PBEsol on r2SCAN+rVV10 geometries gives a free-standing (010) film of 6 cation layers cut from non-polar orthorhombic (Pbcn) Hf0.5Zr0.5O2 (indexed on a 4.9 × 5.7 × 5.2 Å cell, Hf and Zr in alternate planes, with 2 H2O taken up on each face per 26 Å² cell) (remark: the same calculation in r2SCAN+rVV10 missed its lab check; it may have no barrier to the lower form; only metastable) a surface energy γ (mean of both faces, relative to the crystal and free H2O at 0 K) of -0.2 J m-2 and a ΔE_ads per H2O vs. the bare slab (exothermic if negative) of -1.216 eV.
r2SCAN+rVV10//rev-vdW-DF2 gives the reaction Rh(acac)* + O* → Rh* + CH3C(O)2CHC(CH3)O* on Rh(211) (acac: acetylacetonate) (remark: this method puts whole depositions too far uphill; the slab's lower magnetic state isn't used) a reaction energy E_rxn, non-interacting separate adsorbates of 0.66 eV.
r2SCAN+rVV10 gives ClF3 adsorbed on OH-terminated amorphous HfO2 (6.7 OH nm⁻²) (coverage 0.84 per nm², intact) (remark: one small patch, and a learned potential made the glass; at best metastable, as a reacted form is lower in r2SCAN+rVV10) a distortion energy of the surface on adsorption of 0.69 eV, an E_def(adsorbate) of 0.51 eV, an interaction energy between the deformed adsorbate and the deformed surface of -2.65 eV, a nonlocal dispersion contribution to the adsorption energy of -0.27 eV, a change in vibrational zero-point energy (ZPE) due to adsorption of 0.02 eV and a maximum adsorbate vibrational wavenumber (harmonic approximation) of 577 1/cm.
rev-vdW-DF2 gives the reaction Ru(tmm)(CO)3* → Ru(tmm)(CO)2* + CO* on Ru/Si-terminated CsCl-type RuSi(110) (tmm: trimethylenemethane) (remark: this method puts whole depositions too far uphill) a reaction energy E_rxn, non-interacting separate adsorbates of -2.39 eV.
ωB97X-D3(BJ) gives gaseous ZrCl(NH2)3⁺ (doublet, cation of: triamidochlorozirconium) a largest angle subtended at Zr by two N atoms of 114 °.
scalar-relativistic r2SCAN predicts that the isolated neutral Ti–Re diatomic system (lowest electronic state found, classical scattering by the repulsive part of the potential, Re striking Ti at rest, by laboratory energy) (remark: not checked against measurements) has a Sn at 489 eV of 617 eV Å², a Sn at 1467 eV of 1230 eV Å², a Sn at 4890 eV of 2380 eV Å² and a Sn at 14670 eV of 3840 eV Å².
r2SCAN predicts that defect complex of an oxygen vacancy and an added chlorine atom near the a-Al2O3/a-InGaZnO4 heterointerface (0.4 Å into the amorphous Al2O3 from interface 2) (remark: one site in one model; includes a wider rearrangement of the stack; an unsure charge correction; a lower structure may be missing; not checked against measurements) has an energy required to remove the Cl atom to a free atom, with the Fermi level at the VBM of amorphous InGaZnO4 of 0.15 eV, an Eb(Cl) at EF = midgap of a-InGaZnO4 (vs. free Cl atom, Eb > 0 means bound) of 0.90 eV and an energy gain on capture of a free Cl atom (positive if bound), Fermi level at the a-InGaZnO4 conduction band minimum of 1.66 eV.
HSE06 on r2SCAN geometries gives Si-site N impurity at the 90-degree Shockley partial dislocation in cubic silicon [Fd-3m] (Burgers vector 1/6⟨112⟩, line along ⟨110⟩, glide plane (111), core structure: glide set, with the double-period reconstruction, one defect per 15.4 Å of line) (remark: the same calculation in r2SCAN missed its lab check) a segregation energy to the dislocation with EF at VBM + 0.09 eV, sign chosen so that positive means attraction of 1.26 eV and a segregation energy to the dislocation with EF at VBM + 0.97 eV, sign chosen so that positive means attraction of 1.51 eV.